Calculated properties

According to r2SCAN+rVV10, a Si dangling bond (backed by three O) near the interface of SiO2 on Si(001) under 1.5% biaxial compression (3.6 Å into the amorphous SiO2 from interface 2, total charge 0, reaction: Si• + H2 → Si-H + H) (remark: one path at one site in one model; the same calculation in HSE06 missed its lab check) has an energy of the initial state with respect to the neutral dangling bond plus free H2 of -0.10 eV, a ΔE_TS vs. DB⁰ + H2(g) of 0.36 eV, an energy of the final state with respect to the neutral dangling bond plus free H2 of 0.27 eV and an energy of the separated products relative to the separated reactants of 0.41 eV.